First-principles data

formula	space group	method	phonon energy below which half of the resistivity at 77 K lies [meV]
CaSb2	P21/m	r2SCAN	6.6
Th-Tl compound Th2Tl	I4/mcm	PBEsol + spin-orbit coupling	7.6
AsSb3Zr5	P6_3/mcm	PBEsol + spin-orbit coupling	14
Pd-Ga compound PdGa5	I4/mcm	r2SCAN	9.2
niobium selenide Nb3Se4	P6_3/m	r2SCAN	11
strontium nickel phosphide SrNi2P4	Fddd	r2SCAN	14
CaRh6As4	P-6m2	r2SCAN	13
lithium niobium oxide LiNb2O5	Cmcm	r2SCAN	21
Sc8C3N	R-3m	r2SCAN	25
W-Mo compound W7Mo	Im-3m	r2SCAN	20
Hf-Mn-Zn compound Hf5MnZn4	P4/mmm	PBEsol + spin-orbit coupling	12
Bi2SbTe	R-3m	PBEsol + spin-orbit coupling	8.6
Pt-Zn compound PtZn3	I4/mmm	r2SCAN	8.8
β-Ge2Mo	I4/mmm	r2SCAN	23
GeTeZr	P4/nmm	r2SCAN	18
Sr-Ni-Al compound SrNi2Al9	P6/mmm	r2SCAN	13